Simulation summary

tetragonal OsFeO$_{4}$ (I4$_{1}$md)
functional: r²SCAN+U
largest altermagnetic splitting between spin-up and spin-down bands: 0.78 eV
average altermagnetic spin splitting: 0.180 eV
energy by which the lowest altermagnetic ordering is favored over its best non-AM competitor: 81.3 meV per magnetic atom

monoclinic Mn$_{4}$Cu$_{2}$Ba$_{3}$S$_{8}$ (C2/m)
functional: r²SCAN
largest altermagnetic splitting between spin-up and spin-down bands: 0.27 eV
average altermagnetic spin splitting: 0.035 eV
energy by which the lowest altermagnetic ordering is favored over its best non-AM competitor: 1.3 meV per magnetic atom

V2Cl5F (Fdd2)
functional: r²SCAN+U
largest altermagnetic splitting between spin-up and spin-down bands: 0.14 eV
average altermagnetic spin splitting: 0.032 eV
energy by which the lowest altermagnetic ordering is favored over its best non-AM competitor: 3.1 meV per magnetic atom

Ca2CrNbO6 (P21/c)
functional: r²SCAN+U
largest altermagnetic splitting between spin-up and spin-down bands: 0.05 eV
average altermagnetic spin splitting: 0.012 eV
energy by which the lowest altermagnetic ordering is favored over its best non-AM competitor: 0.8 meV per magnetic atom

tetragonal FeNi$_{4}$LiF$_{12}$ (I4$_{1}$md)
functional: r²SCAN+U
largest altermagnetic splitting between spin-up and spin-down bands: 0.19 eV
average altermagnetic spin splitting: 0.032 eV
energy by which the lowest altermagnetic ordering is favored over its best non-AM competitor: 3.9 meV per magnetic atom

tetragonal Co$_{2}$BeCs$_{2}$Te$_{4}$ (P4$_{2}$/nnm)
functional: r²SCAN+rVV10
largest altermagnetic splitting between spin-up and spin-down bands: 0.59 eV
average altermagnetic spin splitting: 0.093 eV
energy by which the lowest altermagnetic ordering is favored over its best non-AM competitor: 0.3 meV per magnetic atom

orthorhombic NbMn$_{2}$N$_{3}$ (Cmc2$_{1}$)
functional: r²SCAN
largest altermagnetic splitting between spin-up and spin-down bands: 0.17 eV
average altermagnetic spin splitting: 0.028 eV
energy by which the lowest altermagnetic ordering is favored over its best non-AM competitor: 12.0 meV per magnetic atom

orthorhombic MnSeS (Pmn2$_{1}$)
functional: r²SCAN
largest altermagnetic splitting between spin-up and spin-down bands: 0.39 eV
average altermagnetic spin splitting: 0.075 eV
energy by which the lowest altermagnetic ordering is favored over its best non-AM competitor: 20.3 meV per magnetic atom

V(OH)Br (I41md)
functional: r²SCAN+U
largest altermagnetic splitting between spin-up and spin-down bands: 0.11 eV
average altermagnetic spin splitting: 0.022 eV
energy by which the lowest altermagnetic ordering is favored over its best non-AM competitor: 3.5 meV per magnetic atom

monoclinic Fe$_{2}$CuNaSe$_{3}$S (Cm)
functional: r²SCAN
largest altermagnetic splitting between spin-up and spin-down bands: 0.35 eV
average altermagnetic spin splitting: 0.070 eV
energy by which the lowest altermagnetic ordering is favored over its best non-AM competitor: -0.2 meV per magnetic atom

K₄TiMn₂Sb₄ (I-42m)
functional: r²SCAN+rVV10
largest altermagnetic splitting between spin-up and spin-down bands: 0.81 eV
average altermagnetic spin splitting: 0.253 eV
energy by which the lowest altermagnetic ordering is favored over its best non-AM competitor: 0.6 meV per magnetic atom

tetragonal Sn$_{2}$Mn$_{2}$MgSr (P4/nmm)
functional: r²SCAN
largest altermagnetic splitting between spin-up and spin-down bands: 0.37 eV
average altermagnetic spin splitting: 0.076 eV
energy by which the lowest altermagnetic ordering is favored over its best non-AM competitor: 0.8 meV per magnetic atom